Au3Sn4 (space group C2/m) by DFT-r2SCAN → calculated band gap 0.00 eV
Nb11Mo (space group Cmmm) by DFT-HSE06 → calculated band gap 0.00 eV
La2Zn3Al6(10-10) slab (space group P-62m), 20.1 Å film by DFT-r2SCAN → calculated band gap 0.00 eV
Sr2ZnO2I2 (space group I4/mmm), sheet, 2 layers by r²SCAN+D3(BJ) → calculated band gap 2.11 eV